Simulation summary

We ran PBEsol on Ti₅Rh₄Pt(110) (P4/mmm) (thickness t = 4.1 Å) and found that its work function Φ is 4.24 eV.
When Mn₂ZnC(112̄0) (R3̄m) (thickness t = 8.4 Å) is calculated with PBEsol, the work function Φ is 4.10 eV.